First-principles data

Calculations on a neutral copper interstitial in LaTl2P2S7 (No. 12) (24-atom host supercell) with r²SCAN yield a largest shift of a host atom of 0.606 Å.

With HSE06, we obtain for MgHf2Ni2(1 0 0) (No. 127) (thickness t = 10.8 Å) a calculated band gap of 0.0 eV.

With r2SCAN+rVV10, we obtain for Hf6N5 (No. 12) a density of states within about 0.4 eV of the Fermi level of 0.332 states/eV per atom.

Calculations on antimony replacing arsenic in LaPdAs (No. 194) (1/8 substitution) with PBEsol yield a substitution energy of 0.5 eV.

Calculations on FrAsH (No. 12) with PBEsol (remark: doubtful: the gap is so narrow that the bands may be inverted) yield a mean electron effective mass of 0.29 electron masses.

Calculations on Mn2SCl2 (No. 12) with optB88-vdW yield a largest spin moment on one atom of 4.250 μB.

With MACE-MPA-0 (machine-learned potential), we obtain for tellurium replacing arsenic in Cd2Ge2P3As (No. 5) (1/4 substitution) a substitution energy of 0.2 eV.

Calculations on Ti4IrCu (No. 123) with LDA yield a density of states within about 0.2 eV of the Fermi level of 0.555 states/eV per atom.